Calculated properties

DFT-r2SCAN gives monoclinic Li3Ge3P7 [#11] a ΔHf of -0.33 eV per atom.

r²SCAN+rVV10 predicts that Tl3MgPu2S6 [C2/m] has a ΔHf of -1.35 eV per atom.

DFT-r2SCAN gives tetragonal VRh4Zn2Sn [#123] a ΔHf of -0.50 eV per atom.

DFT-r2SCAN predicts that tetragonal TiMnIr6 [#123] has a ΔHf of -0.50 eV per atom.

DFT-r2SCAN gives monoclinic Sc2FeZn6 [#12] a ΔHf of -0.22 eV per atom.

r²SCAN+rVV10 gives rhombohedral Na2GaPuBr6 [#146] a ΔHf of -1.56 eV per atom.

DFT-r2SCAN predicts that orthorhombic Ca6Ag2Ga [#69] has a ΔHf of -0.26 eV per atom.

DFT-r2SCAN predicts that hexagonal Sc4C2PS [#187] has a ΔHf of -1.25 eV per atom.

DFT-r2SCAN predicts that AgZn2MnSe4 [I-42m] has a ΔHf of -0.64 eV per atom.

DFT-r2SCAN predicts that Ti4CrIr3 [P4/mmm] has a ΔHf of -0.71 eV per atom.

DFT-r2SCAN predicts that Cu3Ni3S8 [R-3m] has a ΔHf of -0.34 eV per atom.

DFT-r2SCAN gives triclinic LiMg(SO4)F [#2] a ΔHf of -2.41 eV per atom.

r²SCAN+rVV10 gives HgPuO2(TeO3)2 [C2/m] a ΔHf of -1.57 eV per atom.

DFT-r2SCAN gives Nb5Ru [P4/mmm] a ΔHf of -0.15 eV per atom.

DFT-r2SCAN predicts that cubic Cu3Pt4O12 [#204] has a ΔHf of -0.57 eV per atom.

DFT-r2SCAN predicts that SrBeAs2 [Fmm2] has a ΔHf of -0.80 eV per atom.